Computed values

According to DD-r²SCAN, an Au interstitial in β-trisilicon tetranitride (μ_tot(q = +1) = 0 μB, μ_tot(q = 0) = 1 μB) (remark: such barriers missed their lab check, and real ones can be far lower) has a Marcus barrier for electron capture in charge state +1 of 1.13 eV and a nonradiative hole capture barrier in the Marcus approximation, charge state 0 before capture of 2.13 eV.
According to DFT-r2SCAN, interstitial Ca in diamond cubic Si (space group Fd-3m) (net spin 1 μB at charge +1 and 2 μB at charge 0) (remark: the spin is unsure; such barriers missed their lab check, and real ones can be far lower) has a Marcus barrier for electron capture in charge state +1 of 0.00 eV.
According to HISS, the vacancy-Ga pair (v(Ge)–Ga(Ge)) in α-germanium (μ_tot(q = -1) = 0 μB, μ_tot(q = -2) = 1 μB) (remark: the spin is unsure; other motions may carry the capture; such barriers missed their lab check, and real ones can be far lower) has a nonradiative hole capture barrier in the Marcus approximation, charge state -2 before capture of 0.52 eV.
At the HISS level, the N-H pair (N(i)–H(i)) in monoclinic hafnium dioxide (μ_tot(q = 0) = 0 μB, μ_tot(q = -1) = 1 μB) (remark: a lower electronic state was found; one charge is never the lowest (negative U); the host also self-traps holes; from an extrapolated curve; such barriers missed their lab check, and real ones can be far lower) shows a nonradiative hole capture barrier in the Marcus approximation, charge state -1 before capture of 0.05 eV.
At the HISS level, a Re dopant on a Zr site in monoclinic zirconium oxide (spin magnetic moments of 2 and 1 μB in charge states -1 and -2, respectively, metastable in charge state -1) (remark: one charge is never the lowest (negative U); the spin is unsure; a lower electronic state was found; the carrier changes its orbital on the way; such barriers missed their lab check, and real ones can be far lower) shows a Marcus barrier for electron capture in charge state -1 of 0.14 eV.
At the HISS level, a B dopant on a Si site in α-quartz silicon dioxide (space group P3221, no. 154) (μ_tot(q = 0) = 1 μB, μ_tot(q = -1) = 0 μB) (remark: one vibration describes it poorly; the carrier changes its orbital on the way; such barriers missed their lab check, and real ones can be far lower) shows a Marcus barrier for electron capture in charge state 0 of 2.03 eV and a nonradiative hole capture barrier in the Marcus approximation, charge state -1 before capture of 0.02 eV.
At the DFT-r2SCAN level, an Au dopant on a Si site in 4H-carborundum (h configuration on the Si sublattice, M(q = 0) = 3 μ_B, M(q = -1) = 2 μ_B) (remark: such barriers missed their lab check, and real ones can be far lower) shows a Marcus barrier for electron capture in charge state 0 of 1.25 eV, a classical hole trapping barrier from configuration-coordinate potential energy curves, defect charge -1 before capture of 1.13 eV and a nonradiative hole capture barrier in the Marcus approximation, charge state -1 before capture of 1.02 eV.
At the DFT-HSE06 level, a W interstitial in wurtzite gallium(III) nitride (space group P63mc, no. 186) (spin magnetic moments of 0 and 1 μB in charge states +4 and +3, respectively, metastable in charge state +3) (remark: the carrier changes its orbital on the way; such barriers missed their lab check, and real ones can be far lower) shows a Marcus barrier for electron capture in charge state +4 of 0.23 eV, a classical hole trapping barrier from configuration-coordinate potential energy curves, defect charge +3 before capture of 0.08 eV and a nonradiative hole capture barrier in the Marcus approximation, charge state +3 before capture of 0.06 eV.
According to HISS, a Mn dopant on a Si site in zinc-blende Si0.5Ge0.5 (space group F-43m, no. 216) (ordered-alloy cell, N↑ − N↓ equivalent to 2 μB with defect charge +1 and 3 μB with defect charge 0) (remark: may be a broken-symmetry spin state; such barriers missed their lab check, and real ones can be far lower) has a Marcus barrier for electron capture in charge state +1 of 2.40 eV and a nonradiative hole capture barrier in the Marcus approximation, charge state 0 before capture of 0.01 eV.